DFT results

With SevenNet-l3i5 (machine-learned potential), we obtain for Cu2AgMn in R-3m, rhombohedral (at a pressure of 5 GPa) an atomic volume of 13.6 Å3/atom.
Calculations on SnAg2Cl6 in R-3, rhombohedral ((0001) plane strained biaxially by -1%) with PET-OMAD-S+D3(BJ) (machine-learned potential) yield an atomic volume of 22.3 Å3/atom.
Calculations on HfLu2SrO6 in R-3, rhombohedral with r2SCAN meta-GGA yield an atomic volume of 14.9 Å3/atom.
Calculations on GaAl2InSb3As in Pm, monoclinic ((001) plane strained biaxially by -1%) with HSE06 hybrid DFT yield an atomic volume of 28.5 Å3/atom.